Computed values

Within GGA-PBEsol, RbNbCl6 (R-3, No. 148) is found to have a bulk modulus B of 11 GPa.

Sc8Al3InSe4 (R-3m) was studied in SevenNet-l3i5 (machine-learned potential), where its bulk modulus B equals 75 GPa.

Mg2Ge2P3Sb (C2) was studied in SevenNet-l3i5 (machine-learned potential), where its bulk modulus B equals 56 GPa.

Within r²SCAN, La2Y2BiSb (Imma, No. 74) is found to have a bulk modulus B of 57 GPa.

Within rVV10, NbSn2S4Se2 (C2/m, No. 12) is found to have a bulk modulus B of 36 GPa.

Within GGA-PBEsol, Tl5Cl3Br2 (C2/m, No. 12) is found to have a bulk modulus B of 19 GPa.

Lu3Te2SeH3 (R32, No. 155) was studied in GGA-PBEsol, where its bulk modulus B equals 84 GPa.

Within GGA-PBEsol, CoCu2Al8 (C2/m, No. 12) is found to have a bulk modulus B of 104 GPa.

Within SevenNet-0 (machine-learned potential), Hf2CoSn (P21/m, No. 11) (remark: doubtful: it relaxed to a cell whose proportions differ from the given one's by over 8%) is found to have a bulk modulus B of 98 GPa.

Within MACE-MPA-0 (machine-learned potential), TiNbRh6In4 (I4/mmm) (remark: doubtful: it relaxed to a cell whose proportions differ from the given one's by over 8%) is found to have a bulk modulus B of 138 GPa.

half-Heusler ZrNiGe was studied in HSE, where its bulk modulus B equals 152 GPa.

Al2Ga2NPAs2 (C2, No. 5) was studied in GGA-PBEsol, where its bulk modulus B equals 93 GPa.

Within GGA-PBEsol, CdHg3S2Te2 (Amm2, No. 38) is found to have a bulk modulus B of 50 GPa.

Within SevenNet-l3i5 (machine-learned potential), HfZr4Ti2N7 (R3m, No. 160) is found to have a bulk modulus B of 251 GPa.

Within r²SCAN, MgCd2HgSe4 (I-42m, No. 121) is found to have a bulk modulus B of 51 GPa.

Within r²SCAN+D3(BJ), H2HgNCl (Pmma, No. 51) is found to have a bulk modulus B of 38 GPa.

Within LDA, CsAuS2 (P4/mbm, No. 127) is found to have a bulk modulus B of 34 GPa.

CsRbI2Cl12 (R-3m, No. 166) was studied in PET-MAD-S 1.6+D3(BJ) (machine-learned potential), where its bulk modulus B equals 14 GPa.

La3NPSb (P21/m, No. 11) was studied in GGA-PBEsol, where its bulk modulus B equals 39 GPa.

Ti2Pt3 (Cmcm, No. 63) was studied in MEAM (force field), where its bulk modulus B equals 224 GPa.

Cu8Ge (I4/mmm) was studied in GGA-PBEsol, where its bulk modulus B equals 160 GPa.

Within r²SCAN, YScIr6B (F-43m, No. 216) is found to have a bulk modulus B of 253 GPa.

HfTa4C5 (I4/mmm, No. 139) was studied in GGA-PBEsol, where its bulk modulus B equals 327 GPa.

Within GGA-PBEsol, Zr2NiPt (Pmc21) is found to have a bulk modulus B of 164 GPa.

Within rVV10, Hf2VS4Te2 (C2/m, No. 12) is found to have a bulk modulus B of 27 GPa.

Within PET-MAD-S 1.6 (machine-learned potential), Ir3Ga2Al (P4/mmm, No. 123) is found to have a bulk modulus B of 205 GPa.

Within vdW-DF2, SrBaCaNSb (Pmmm, No. 47) is found to have a bulk modulus B of 43 GPa.

NiBi4 (P4/nbm, No. 125) was studied in GGA-PBEsol, where its bulk modulus B equals 58 GPa.

Within MACE-MPA-0 (machine-learned potential), In2Al2AsSb3 (P3m1) is found to have a bulk modulus B of 47 GPa.

Within GGA-PBEsol, Zr2Pt2SnSi (R3m, No. 160) is found to have a bulk modulus B of 156 GPa.

chalcopyrite AgGaS2 (I-42d, No. 122) was studied in SevenNet-l3i5+D3(BJ) (machine-learned potential), where its bulk modulus B equals 67 GPa. Experimentally, it has a bulk modulus of 66.8 GPa.

AuGaTe3 (P-1, No. 2) was studied in GGA-PBEsol, where its bulk modulus B equals 21 GPa.